Calculations on MgGe₅ (No. 189) with SevenNet-0 (machine-learned potential) yield a volume of 19.6 Å³ per atom.
Calculations on MgSnSe₂ (No. 166) with HSE06 yield a calculated smallest direct gap of 0.938 eV.
With LDA, we obtain for BrCl (Cm) a calculated band gap of 1.82 eV.
Calculations on BiSAt (P21/m) (+1.5% uniaxial strain along [100]) with BEEF-vdW yield an energy relative to the unstrained cell of 0.124 meV/atom and a uniaxial stress, positive in tension of 0.092 GPa.
With HSE06, we obtain for In₂Al₂SbAs₃ (No. 115) (ε = +1.5% along [001], all other strain components zero) (remark: without LO-TO splitting) a top optical phonon of 355 cm⁻¹.
Calculations on RbRhF₆ (No. 166) with PBEsol yield a density of states within about 0.2 eV of the Fermi level of 0.897 states/eV per atom, a spin polarisation near the Fermi level of -100 %, a shear modulus (Hill average) of 6.36 GPa, a Young's modulus (Hill average) of 16.75 GPa, an elastic constant C11 of 27.76 GPa and an elastic constant C12 of 12.41 GPa.
With AM05+U, we obtain for AgZnHgI₅ (No. 1) (remark: doubtful: it includes the strain energy of another functional's geometry) an energy of mixing from AgHg2I5 and AgZn2I5 in the P1 structure of -6.793 meV/atom.
With HSE06, we obtain for MgHg₂Se₃ (No. 186) a mean electron mass of 0.07 electron masses.
Calculations on Sr2PBr (I41/amd) with LDA yield an energy of formation of -1.73 eV per atom.
With HSE06, we obtain for AgHgAlTe3 (Cm) a density of 6.145 g/cm³, a mean distance to the nearest neighbour of 2.676 Å, a lattice constant a of 14.92 Å, a lattice constant b of 4.457 Å, a lattice constant c of 6.478 Å and a β of the conventional cell of 115.7 °.
With PET-OMat-S (machine-learned potential), we obtain for Sb₄GaP₄As (No. 44) (remark: without LO-TO splitting) a top optical phonon of 309 cm⁻¹.
Calculations on InAlO₃ (No. 11) with r²SCAN yield a mean electron mass of 0.34 electron masses.